Relaxed structures from a DFT study of CH2 adsorbed on Si-terminated TaSi2(10-12) precovered with 15.7 Si per nm²

They can include metastable forms and reference structures, such as a clean host or a free molecule. Learned potentials proposed many of the starting structures, and made any amorphous part.

A slab (CH2Si84Ta27), relaxed in rev-vdW-DF2 with the first 45 atoms held:
114
Lattice="14.3049 0 0 -4.6427 10.6756 0 0 0 25" pbc="T T F"
Si 10.787 1.638 6
Si 6.519 2.264 6.038
Si -0.298 5.197 6
Si 9.74 5.822 6.038
Si 2.923 8.755 6
Si -1.344 9.381 6.038
Si 13.721 0.529 6.488
Si 2.636 4.087 6.488
Si 5.857 7.646 6.488
Ta 8.317 0.564 6.88
Si 4.068 1.101 6.86
Ta 11.538 4.123 6.88
Si 7.289 4.66 6.86
Ta 0.454 7.681 6.88
Si 10.509 8.218 6.86
Ta 0.257 3.004 7.31
Ta 3.478 6.563 7.31
Ta 6.698 10.121 7.31
Ta 1.67 0.107 7.74
Ta 4.891 3.665 7.74
Ta 8.112 7.224 7.74
Si 9.069 3.049 7.759
Si -2.015 6.607 7.759
Si 1.205 10.166 7.759
Si 12.182 1.921 8.132
Si 1.098 5.48 8.132
Si 4.319 9.038 8.132
Si 6.761 2.045 8.581
Si 2.493 2.671 8.62
Si 9.981 5.604 8.581
Si 5.714 6.229 8.62
Si -1.103 9.162 8.581
Si 8.935 9.788 8.62
Si 9.695 0.936 9.069
Si -1.389 4.494 9.069
Si 1.831 8.053 9.069
Si 0.042 1.508 9.442
Si 3.263 5.067 9.442
Si 6.483 8.625 9.442
Ta 4.291 0.971 9.461
Ta 7.512 4.53 9.461
Ta 10.733 8.088 9.461
Ta 10.536 3.411 9.891
Ta -0.548 6.97 9.891
Ta 2.672 10.528 9.891
Ta 11.955 0.519 10.316
Si 5.033 3.453 10.322
Ta 0.864 4.058 10.326
Si 8.27 7.044 10.349
Ta 4.074 7.618 10.323
Si -2.847 10.57 10.299
Si 8.189 2.295 10.684
Si 11.401 5.876 10.673
Si 0.284 9.429 10.682
Si 2.76 2.474 11.166
Si 12.773 3.062 11.222
Si 5.895 5.973 11.199
Si 1.696 6.636 11.199
Si 9.156 9.521 11.213
Si 4.925 10.182 11.198
Si 5.706 1.315 11.604
Si 8.89 4.952 11.644
Si -2.182 8.436 11.66
Ta 0.311 1.366 12.031
Ta 6.739 8.504 12.011
Si 2.456 9.004 12.033
Si 10.403 1.923 12.073
Si -0.711 5.501 12.139
Ta 3.454 4.959 12.153
Ta 3.242 0.252 12.394
Ta 6.521 3.73 12.456
Ta 9.724 7.31 12.614
Ta 11.13 4.488 12.816
Si 12.166 0.28 12.9
Ta 7.934 0.939 12.902
Si 0.955 3.823 12.932
Si 4.471 7.554 12.931
Ta 0.081 8.051 12.867
Si 7.332 6.215 13.215
Si -3.652 9.739 13.159
Si 4.27 2.597 13.284
Si 8.906 3.301 13.473
Si -2.163 6.832 13.624
Si 0.888 10.482 13.698
Si 1.645 6.272 13.847
Si 10.124 0.15 14.091
Si -1.173 3.544 14.146
Si 1.774 1.543 14.316
Si 3.539 9.354 14.333
Si 7.532 8.389 14.536
Si 4.302 5.85 14.612
Si 13.804 0.66 14.661
Si 2.72 3.735 14.656
Si 6.332 2.173 14.865
Si 6.422 4.689 15.006
Si -1.398 10.348 14.992
Si 10.647 3.573 15.224
Si 10.421 5.98 15.2
Si 9.838 8.843 15.227
Si -0.986 8.04 15.412
Si 1.42 8.638 15.366
Si 8.713 1.889 15.451
Si 8.079 6.273 15.6
Si 5.485 8.996 15.831
Si 1.479 5.204 16.041
Si 12.332 1.981 16.095
Si 5.271 0.297 16.165
Si -0.746 4.525 16.349
Si 2.986 6.974 16.378
Si 10.419 0.562 16.504
Si -2.123 6.461 16.803
C -1.062 2.969 17.438
H -0.14 2.48 17.789
H 12.595 3.188 18.301

A slab (CH2Si84Ta27), relaxed in rev-vdW-DF2 with the first 45 atoms held:
114
Lattice="14.3049 0 0 -4.6427 10.6756 0 0 0 25" pbc="T T F"
Si 10.787 1.638 6
Si 6.519 2.264 6.038
Si -0.298 5.197 6
Si 9.74 5.822 6.038
Si 2.923 8.755 6
Si -1.344 9.381 6.038
Si 13.721 0.529 6.488
Si 2.636 4.087 6.488
Si 5.857 7.646 6.488
Ta 8.317 0.564 6.88
Si 4.068 1.101 6.86
Ta 11.538 4.123 6.88
Si 7.289 4.66 6.86
Ta 0.454 7.681 6.88
Si 10.509 8.218 6.86
Ta 0.257 3.004 7.31
Ta 3.478 6.563 7.31
Ta 6.698 10.121 7.31
Ta 1.67 0.107 7.74
Ta 4.891 3.665 7.74
Ta 8.112 7.224 7.74
Si 9.069 3.049 7.759
Si -2.015 6.607 7.759
Si 1.205 10.166 7.759
Si 12.182 1.921 8.132
Si 1.098 5.48 8.132
Si 4.319 9.038 8.132
Si 6.761 2.045 8.581
Si 2.493 2.671 8.62
Si 9.981 5.604 8.581
Si 5.714 6.229 8.62
Si -1.103 9.162 8.581
Si 8.935 9.788 8.62
Si 9.695 0.936 9.069
Si -1.389 4.494 9.069
Si 1.831 8.053 9.069
Si 0.042 1.508 9.442
Si 3.263 5.067 9.442
Si 6.483 8.625 9.442
Ta 4.291 0.971 9.461
Ta 7.512 4.53 9.461
Ta 10.733 8.088 9.461
Ta 10.536 3.411 9.891
Ta -0.548 6.97 9.891
Ta 2.672 10.528 9.891
Ta 11.959 0.52 10.286
Si 5.039 3.462 10.329
Ta 0.865 4.067 10.311
Ta 4.076 7.619 10.326
Si -2.846 10.569 10.301
Si 8.252 7.033 10.352
Si 8.193 2.286 10.682
Si 11.396 5.878 10.67
Si 0.287 9.428 10.677
Si 2.759 2.473 11.162
Si 12.779 3.065 11.165
Si 1.707 6.643 11.193
Si 9.142 9.511 11.209
Si 4.943 10.17 11.152
Si 5.916 5.996 11.255
Si 5.708 1.318 11.593
Si 8.887 4.923 11.625
Si -2.162 8.444 11.657
Si 2.454 8.997 12.047
Ta 0.305 1.393 12.061
Si 10.43 1.876 12.102
Si -0.724 5.493 12.136
Ta 6.709 8.513 12.093
Ta 3.431 4.941 12.152
Ta 3.234 0.253 12.397
Ta 6.519 3.734 12.477
Ta 9.781 7.287 12.502
Si 12.277 0.28 12.839
Ta 11.106 4.472 12.806
Ta 7.921 0.903 12.895
Si 1.011 3.84 12.905
Si 4.416 7.551 12.946
Ta 0.077 8.067 12.874
Si -3.688 9.697 13.174
Si 4.279 2.568 13.268
Si 7.422 6.225 13.336
Si 8.901 3.241 13.453
Si -2.163 6.799 13.637
Si 0.871 10.493 13.691
Si 1.512 6.164 13.779
Si 5.556 10.59 13.839
Si -1.205 3.225 13.888
Si 1.769 1.5 14.326
Si 3.496 9.382 14.364
Si 4.245 5.769 14.589
Si 13.786 0.619 14.705
Si 2.754 3.668 14.705
Si 7.139 8.2 14.782
Si 6.304 2.185 14.9
Si 6.338 4.644 15.006
Si 9.975 6.062 15.003
Si -1.425 10.348 14.998
Si 9.544 8.703 15.139
Si 10.505 3.599 15.261
Si 1.379 8.611 15.312
Si 8.666 1.817 15.402
Si -1.013 8.05 15.406
Si 1.395 5.099 16.026
Si 7.796 6.182 16.042
Si 12.34 2.058 16.092
Si -0.788 4.194 16.123
Si -2.184 6.138 16.119
Si 5.186 8.86 16.07
Si 5.255 0.26 16.167
Si 10.457 0.446 16.201
Si 2.862 6.925 16.217
C 4.142 7.82 17.32
H 4.791 7.088 17.83
H 3.674 8.481 18.066

A slab (Si84Ta27), relaxed in rev-vdW-DF2 with the first 45 atoms held:
111
Lattice="14.3049 0 0 -4.6427 10.6756 0 0 0 25" pbc="T T F"
Si 10.787 1.638 6
Si 6.519 2.264 6.038
Si -0.298 5.197 6
Si 9.74 5.822 6.038
Si 2.923 8.755 6
Si -1.344 9.381 6.038
Si 13.721 0.529 6.488
Si 2.636 4.087 6.488
Si 5.857 7.646 6.488
Ta 8.317 0.564 6.88
Si 4.068 1.101 6.86
Ta 11.538 4.123 6.88
Si 7.289 4.66 6.86
Ta 0.454 7.681 6.88
Si 10.509 8.218 6.86
Ta 0.257 3.004 7.31
Ta 3.478 6.563 7.31
Ta 6.698 10.121 7.31
Ta 1.67 0.107 7.74
Ta 4.891 3.665 7.74
Ta 8.112 7.224 7.74
Si 9.069 3.049 7.759
Si -2.015 6.607 7.759
Si 1.205 10.166 7.759
Si 12.182 1.921 8.132
Si 1.098 5.48 8.132
Si 4.319 9.038 8.132
Si 6.761 2.045 8.581
Si 2.493 2.671 8.62
Si 9.981 5.604 8.581
Si 5.714 6.229 8.62
Si -1.103 9.162 8.581
Si 8.935 9.788 8.62
Si 9.695 0.936 9.069
Si -1.389 4.494 9.069
Si 1.831 8.053 9.069
Si 0.042 1.508 9.442
Si 3.263 5.067 9.442
Si 6.483 8.625 9.442
Ta 4.291 0.971 9.461
Ta 7.512 4.53 9.461
Ta 10.733 8.088 9.461
Ta 10.536 3.411 9.891
Ta -0.548 6.97 9.891
Ta 2.672 10.528 9.891
Ta 11.955 0.522 10.326
Si 5.031 3.45 10.321
Ta 0.866 4.059 10.31
Si 8.273 7.046 10.348
Ta 4.077 7.622 10.331
Si -2.845 10.57 10.301
Si 8.185 2.292 10.687
Si 11.403 5.881 10.67
Si 0.287 9.426 10.682
Si 2.758 2.469 11.166
Si 12.776 3.063 11.186
Si 5.893 5.971 11.199
Si 1.706 6.638 11.2
Si 9.159 9.524 11.213
Si 4.922 10.177 11.217
Si 5.711 1.308 11.603
Si 8.886 4.955 11.641
Si -2.188 8.433 11.67
Ta 6.744 8.493 12.003
Si 2.463 9.012 12.047
Ta 0.293 1.385 12.056
Si 10.389 1.913 12.069
Si -0.702 5.499 12.137
Ta 3.457 4.949 12.152
Ta 3.247 0.244 12.393
Ta 6.521 3.727 12.449
Ta 9.718 7.316 12.629
Ta 11.125 4.481 12.796
Si 12.142 0.24 12.923
Ta 7.937 0.938 12.914
Si 1.017 3.846 12.9
Ta 0.083 8.044 12.865
Si 4.476 7.572 12.956
Si 7.326 6.217 13.215
Si -3.658 9.748 13.165
Si 4.284 2.577 13.283
Si 8.897 3.308 13.471
Si -2.166 6.823 13.627
Si 0.896 10.469 13.695
Si -1.16 3.344 13.929
Si 1.64 6.267 13.854
Si 10.128 0.254 14.189
Si 1.809 1.522 14.319
Si 3.593 9.369 14.368
Si 7.521 8.417 14.541
Si 4.296 5.836 14.625
Si 13.8 0.715 14.681
Si 2.75 3.713 14.659
Si 6.328 2.177 14.861
Si 6.428 4.689 14.999
Si -1.386 10.314 14.996
Si 10.71 3.522 15.18
Si 10.41 5.92 15.16
Si 9.819 8.906 15.261
Si -0.945 7.998 15.409
Si 1.45 8.621 15.362
Si 8.732 1.956 15.5
Si 8.081 6.288 15.595
Si 5.542 9.108 15.9
Si 1.463 5.132 16.032
Si 5.289 0.276 16.16
Si 12.521 2.17 16.204
Si -0.764 4.387 16.158
Si 2.952 6.933 16.396
Si 10.484 0.695 16.59
Si -2.092 6.333 16.715
